First-principles data

Within DFT (PBEsol), KLiGeCl6 (F-43m) is found to have a volume of 24.0 Å³/atom. Within DFT (r2SCAN), KRbTl2O2 (Cm) (-0.8% biaxial strain in the (010) plane) is found to have a volume of 24.4 Å³/atom. L12 Pt3Sn (Pm-3m) (-0.5% biaxial strain in the (111) plane) was studied in HISS+SOC, where its calculated Eg equals 0.00 eV. Within HISS, MnFe2Co3 (P4/mmm) (-2.4% biaxial strain in the (110) plane) is found to have a net magnetization of 2.39 Bohr magnetons per atom. ordered In0.4Ga0.6N (I-4m2) was studied in BEEF-vdW, where its direction-averaged hole mass mh (harmonic mean) equals 0.148 m0. BaAuAlGe2 (I4mm) was studied in HSEsol+SOC, where its DOS within ~0.2 eV of EF equals 0.291 states/eV per atom. Within DFT (r2SCAN), ordered Ge0.9Si0.1 (I-4) is found to have a volume of 22.5 Å³/atom. mercuric molybdate (C2/c) was studied in r2SCAN+D3(BJ), where its highest phonon frequency at q = 0 for the cell used in the calculation equals 930.5 1/cm.